monoclinic (P21/c) ZrO2 with Ca on 3.12% of the cation sites and Ta on 6.25% of the cation sites, stress-free, one quasi-random Zr29Ta2CaO64 cell by r²SCAN+rVV10 (remark: not checked against measurements) => mean optical permittivity 4.90
amorphous Si3N4 with 4.3 NH2 and 4.3 NH per nm², reaction Ru(tmm)(CO)3 → Ru(tmm)(CO)2* + CO (Ru(tmm)(CO)3 = tricarbonyl(trimethylenemethane)ruthenium) at a full inhibitor layer of butyltrihydroxysilane (bound by Si(nBu)(OH)3 + NH2* → SiC4H11O3* + NH3; 3.4 per nm²), less one molecule per cell,, 1.16 nm² cell, gas at 10 Pa by transition-state theory on optB88-vdW//r²SCAN+rVV10 (remark: not checked against measurements; its edge-sharing tetrahedra may be unusually reactive; one patch of a glass that a learned potential made; the reference layer relaxed to a lower form; the slab has a lower form; with estimated vibrations) => log10 of the net rate per site in s⁻¹, ignoring competing reactions (150 °C) -15.6, log10 of the net rate per site in s⁻¹, ignoring competing reactions (250 °C) -12.7, log10 of the net rate per site in s⁻¹, ignoring competing reactions (350 °C) -10.6
gas-phase reaction ZnHI → ZnH + I by a collision-limit estimate on ωB97M-V//PBE0-D3(BJ) (remark: not checked against measurements) => log10 of an upper bound on the high-pressure rate constant in s⁻¹ (200 °C) -19.8, log10 of an upper bound on the high-pressure rate constant in s⁻¹ (300 °C) -13.6, log10 of an upper bound on the high-pressure rate constant in s⁻¹ (400 °C) -9.2
splitting of surface-bound RuH into adsorbed ruthenium and hydrogen atoms on Ru(0001) by rev-vdW-DF2 (remark: this method puts whole depositions too far uphill) => reaction energy (each species adsorbed separately) -0.24 eV
gas-phase reaction Y(dmap)3 + H2O → Y(OH)(dmap)2 + Hdmap, dmap: 1-dimethylamino-2-propoxo by transition-state theory on PBE0-D3(BJ) (remark: not checked against measurements; the saddle lies below the separated products; the reactants first form a complex; the barrier from the reactants' complex may be much higher) => log10 of the rate per molecule in s⁻¹ under 100 Pa of the co-reactant (200 °C) 5.6, log10 of the rate per molecule in s⁻¹ under 100 Pa of the co-reactant (300 °C) 6.4, log10 of the rate per molecule in s⁻¹ under 100 Pa of the co-reactant (400 °C) 5.8
amorphous HfO2 film surface with an areal OH density of 6.7/nm², tetrakis(dimethylamido)hafnium adsorbed on a full inhibitor layer of (diethylamino)trimethylsilane (bound by SiMe3(NEt2) + H* → SiC3H9* + C4H11N; 2.5 per nm²), less one molecule per cell,, 1.19 nm² cell, gas at 10 Pa by transition-state theory on HSE06-D3(BJ)//r²SCAN+rVV10 (remark: not checked against measurements; one patch of a glass that a learned potential made; with estimated vibrations) => log10 of the equilibrium fractional coverage by the intact molecule, ignoring reactions (250 °C) -4.1
GaSb [#216], slip by 1/2[1-10] on the (110) plane by r²SCAN => slip vector length 4.336 Å
hexagonal GaN, nitrogen vacancy defect, net spin 0 μB at charge +1 and 1 μB at charge 0 by HISS (remark: such barriers missed their lab check, and real ones can be far lower) => classical capture barrier from the configuration-coordinate curves (hole capture at charge 0) 2.50 eV